Calculated properties

Q: What does HISS give for a (11-20)-oriented Ag1 Au1 In2 Ni1 surface (P3m1) (film 6.6 angstroms in thickness)?
A: The computed band gap is 0.00 eV.

Task: estimate the PET-OMat-S (machine-learned potential) result for H3 Mg1 Ni2 (Cmce).
Answer: bulk modulus 110 GPa

Task: estimate the DFT-HSE06 result for a barium-on-calcium substitution in CaWO4 (calcium tungstate) (I41/a) (doped with 25% barium).
Answer: lattice constant a 5.384 Å, lattice constant c 11.70 Å, mean distance from the doped site to its 8 nearest neighbours 2.660 Å and change in volume per atom 7.375 %

Q: What does DFT-HSE06 give for a (11-20)-oriented Cr1 Ir1 surface (P-6m2) (film 12.0 angstroms in thickness)?
A: The work function is 4.68 eV.